Within r2SCAN meta-GGA, copper(II) hexafluorozirconate (CuZrF6) [C2/m] is found to have a minimum atomic pair distance r_min of 1.915 angstrom. Ru6Pt [C2/m] was studied in DFT (PBEsol), where its minimum atomic pair distance r_min equals 2.628 angstrom. Within HSE06 hybrid DFT, KRuO3 [P21/c] is found to have a minimum atomic pair distance r_min of 1.713 angstrom. Within r2SCAN meta-GGA, TaNb3Ti2C6 [C2/m] is found to have a minimum atomic pair distance r_min of 2.162 angstrom.